First-principles data

Al₅GaN₆ (P31m, trigonal), silicon-for-nitrogen substitution (Si_N) (site 2 of 3), 1 out of 18 by WC → net spin magnetization integrated over the cell 1 μB, largest on-site spin moment 0.209 μB
CeZrO2S2 (R3m) by DFT-LDA → theoretical lowest direct bandgap 1.119 eV
LiGaSSe (Pmn21) by GGA-PBEsol → unit-cell parameter a 3.874 Å, lattice parameter b 8.298 Å, c 5.410 Å
TiZrN₂ (R-3m, rhombohedral), neutral boron interstitial defect (Bᵢ), 28-site supercell by GGA-PBEsol → maximum host-atom displacement 0.506 Å
(100) alpha-WP₂ surface, 3.7 Å thin film by optB88-vdW (remark: doubtful: it includes the strain energy of another functional's geometry) → E_surf 1.68 J/m2
Mn₂Rb₃Cl₇ (I4/mmm, tetragonal), neutral vacancy on the chlorine sublattice (V_Cl) (site 2 of 3), 24-site supercell by GGA-PBE → mean outward relaxation of the nearest neighbours around the defect 0.335 Å, maximum host-atom displacement 0.335 Å
(11-20) InTi₂C MAX phase surface, 4.7 Å thin film by GGA-PBE → average DOS within approximately ±0.2 eV of the Fermi level 0.852 states/eV per atom
(10-10) wurtzite MgO surface, 14.3 Å thin film by LAK → E_vac − E_VBM 5.73 eV [experiment: MgO (Fm-3m): ionisation energy = 6.7 eV (MIES)]
GaIn₂Al₃Se₆, freestanding sheet by PBE0@PBE (remark: doubtful) → electron affinity (EA) 3.08 eV
HfSiN2O (P21), Bi substituting for Si, 1 in 6 by r2SCAN meta-GGA → net spin magnetization integrated over the cell 1 μB, largest on-site spin moment 0.271 μB
Si₇C (P-43m, cubic) by GGA-PBE → average DOS within approximately ±0.4 eV of the Fermi level 0.082 states/eV per atom
WTaSi₄ (C2/m, monoclinic), niobium-for-tungsten substitution (Nb_W), Nb doping level: 25% by GGA-PBEsol → average DOS within approximately ±0.4 eV of the Fermi level 0.249 states/eV per atom
TaAlO₄ (P2/c, monoclinic), neutral tantalum-on-aluminum antisite (Ta_Al), 24-atom simulation cell, with respect to the elemental phases by MACE-MPA-0 (machine-learned potential) → defect formation energy 1.58 eV
GaAl₂Li₃O₆ (C2/m, monoclinic), neutral vacancy on the lithium sublattice (V_Li) (site 1 of 2), 48-atom simulation cell, with respect to the elemental phases by MACE-MPA-0 (machine-learned potential) → defect formation energy 3.54 eV
(001) CrB-type YbSi surface, 7.7 Å thin film by GGA-PBEsol → work function φ 3.57 eV
Al₂CuPt (P2₁, monoclinic) by PET-MAD-S 1.6 (machine-learned potential) → V/N 13.9 Å3/atom